Calculated properties

monoclinic HfO2 (P21/c), complex formed by niobium replacing hafnium and scandium replacing hafnium (NbHf–ScHf), charge -1, spin 1/2, about C1 symmetry, nucleus: O with 1 Nb at 2.04 Å and 2 Hf at 2.04 to 2.14 Å, 2.04 Å from the atom with the most spin by PBEsol on HSE06 geometries => ¹⁷O hyperfine coupling (A_xx + A_yy + A_zz)/3 3.45 MHz, anisotropic part b of the ¹⁷O hyperfine interaction (A∥ = a_iso + 2b) -3.43 MHz, oxygen-17 quadrupole coupling constant (QCC) -1.28 MHz, atomic spin population (Voronoi partitioning) 0.032 electrons
α-Al2O3 (R-3c), complex formed by gallium replacing aluminum and magnesium replacing aluminum (GaAl–MgAl), charge +2, spin 3/2, about C1 symmetry, nucleus: O with 3 Al at 1.90 to 1.99 Å, 2.69 Å from the atom with the most spin, the lower in isotropic coupling's size of 2 such by PBEsol on HSE06 geometries => ¹⁷O hyperfine coupling (A_xx + A_yy + A_zz)/3 -9.40 MHz, anisotropic part b of the ¹⁷O hyperfine interaction (A∥ = a_iso + 2b) -29.6 MHz, oxygen-17 quadrupole coupling constant (QCC) -8.13 MHz, atomic spin population (Voronoi partitioning) 0.623 electrons